Simulation summary

## cubic Al [#225], free-standing wire, 1.28 nm across and running along [110],, temperature 300 K, axial current flow, 23 atoms in the 1D unit cell
PBEsol on rescaled r2SCAN geometries results
remark: not checked against measurements
conductance in the ballistic limit: 23.9 G₀
ballistic conductance per unit cross-sectional area: 1.41 ×10¹⁵ S/m²
area-normalized ballistic conductance relative to bulk: 0.969
relative conductivity σ/σ_bulk (constant-τ approximation, same τ for both): 0.805

## surface-bound SiI4 on (210)-oriented TiSi (silicon termination, axial lengths b < c < a)
rev-vdW-DF2 results
remark: this method missed its lab check; an adsorbate has partly split; some starts fell apart, so it may be short-lived
adsorption energy ΔE_ads (exothermic negative): -2.93 eV
reaction energy to form it from the gases HI, SiH4 and H2: -5.59 eV

## am-InGaZnO4, Ga atom (bonded to 5 O; 4.00 Å from the defect) at an O vacancy holding one H (charge +1; as H on metal; the missing O was bonded to 1 Ga and 3 Zn; nearest metals Zn at 1.8 Å, Zn at 1.9 Å, Zn at 2.6 Å, Ga at 3.0 Å and In at 3.4 Å)
r²SCAN results
remark: such values missed their lab check; a learned potential made the glass; the sign means little, as η is near 1
nuclear quadrupole coupling constant C_Q of ⁷¹Ga: 10.8 MHz
quadrupolar asymmetry parameter ηQ: 0.98

## gaseous AlBrI2, name: bromodiiodoaluminium
ωB97M-V//ωB97X-D3(BJ) results
remark: not checked against measurements
VEA: 0.34 eV
adiabatic electron affinity (AEA): 1.62 eV
anion VDE: 2.62 eV

## vapor-phase elimination of atomic I from MoI3 to give MoI2
PBE0-D3(BJ)//ωB97X-D3(BJ) results
remark: not checked against measurements
bond dissociation energy at 0 K: 2.61 eV

## aqueous-phase hydrolysis of the Si–C linkage in SiF3-CH3, a cluster mimicking a low-dielectric-constant organosilicate, with the assistance of NH3, with 3 extra explicit water molecules and 1 M etchant, via an associative route other than the lowest route identified
PBE0-D3(BJ)/SMD//B3LYP-D4 results
remark: this method missed its lab check
effective activation Gibbs energy at 25 °C (maximum rise above the lowest preceding minimum, reactants included): 141.2 kJ mol⁻¹

## aqueous oxidation of the Si-Si bond of SiH-Si at a corner of a ten-atom cage cut from silicon and capped with H, as on a (111) face (a cluster model of silicon) by peracetic acid, 3 additional explicit water molecules, 1 M etchant, single-step oxidation
ωB97M-V/SMD//B3LYP-D4 results
remark: this method missed its lab check
ΔG(separated reactants → reactant complex) at 25 °C: 21.5 kJ mol⁻¹
Gibbs energy of the transition state relative to the separated reactants (2 Si-O bonds form, Si-Si breaks, O-O breaks and H transfer, 25 °C): 121.4 kJ/mol
Gibbs free energy change from the separated reactants to the product complex at 25 °C: -443.2 kJ mol⁻¹

## gas-phase dissociative electron attachment e⁻ + Nb(O)Me2 → Nb(O)Me + CH3⁻
CCSD(T)//ωB97X-D3(BJ) results
remark: not checked against measurements; some of this molecule's thresholds have a large triples correction
reaction threshold energy from thermochemistry at 0 K: 2.95 eV

## hydrolytic cleavage of the silicon–oxygen bond of the SiO2 model compound Si(OSiH3)2(OH)-OSiH3 by H3O⁺ in aqueous acid, 3 added explicit waters, c(etchant) = 1 mol/L, along the associative path
DLPNO-CCSD(T)/CBS//B3LYP-D4 plus ωB97M-V/SMD solvation results
remark: this method missed its lab check; the change with temperature is unreliable; probably too high, as the hydronium must stay beside the bond
log10 of the Eyring rate constant per bond (s⁻¹) at 80 °C and 1 M etchant: -3.2
log10 of the Eyring rate constant per bond (s⁻¹) at 160 °C and 1 M etchant: -2.2

## gaseous Nb(SH), name: (sulfanyl)niobium
ωB97M-V//ωB97X-D3(BJ) results
cation energy change on optimisation from the neutral molecule's geometry: -0.02 eV

## an isolated pair of neutral Ne and Ca atoms, lowest electronic state found, head-on collision, by centre-of-mass energy
scalar-relativistic Hartree-Fock results
remark: not checked against measurements
distance of closest approach at 1000 eV: 0.3912 Å
distance of closest approach at 3000 eV: 0.2378 Å

## rhombohedral AlF3, interstitial O (O_i)
HSE06 results
remark: a lower state may be missing; this method missed its lab check on levels
full width at half maximum of the emission band at 300 K for hole capture at charge -1: 1.21 eV

## clean Ru(0001), reaction Hf(NEtMe)4 → Hf(NEtMe)3* + NEtMe* (Hf(NEtMe)4 = tetrakis(ethylmethylamido)hafnium) at a full inhibitor layer of bis(dimethylamino)dimethylsilane (bound by SiMe2(NMe2)2 → SiC6H17N2* + ½ H2; 1.9 per nm²), in-plane cell area 1.57 nm²
r2SCAN+rVV10 results
remark: an unconfirmed saddle; the inhibitors move aside, over an unknown barrier
length of the reacting Hf–N bond in the transition-state structure: 3.21 Å
length of the reacting N–Ru bond in the transition-state structure: 2.32 Å

## ferroelectric LiNbO3 [R3c], interstitial Cu
HSE06 results
remark: a lower state may be missing; less sure for a partly filled d or f shell; the host's gap is unsure; the guest may have taken a host atom's site; this method missed its lab check
(3+/2+) CTL above the VBM: 1.49 eV
(3+/2+) CTL below the CBM: 3.74 eV
(2+/+) CTL above the VBM: 3.13 eV
(2+/+) CTL below the CBM: 2.10 eV
(+/0) CTL above the VBM: 4.50 eV
(+/0) CTL below the CBM: 0.73 eV

## reaction Si2H6* → SiH3SiH2* + H* on Si-terminated CoSi2(111) precovered with 6.3 CH2CHCH2 per nm², slab cell with a surface area of 1.12 nm²
harmonic transition-state theory on rev-vdW-DF2 results
remark: this method missed its lab check on clean surfaces' barriers; the surface itself rearranges; the layer rearranges into a higher form than its reference, and a lower one may exist; the search may have missed a lower arrangement of the layer; the barrier may be too low, as DFT didn't follow the whole path; a lower path may have been missed
log₁₀(k_−1/s⁻¹), reverse step, per site with θ = 1 for each reacting adsorbate, T = 300 °C: 2.7

## the gas-phase dissociative ionization e⁻ + TiCpF → TiCp + F⁺ + 2 e⁻
ωB97M-V//ωB97X-D3(BJ) results
remark: not checked against measurements; a ground state's spin is unsure
reaction threshold energy from thermochemistry at 0 K: 24.18 eV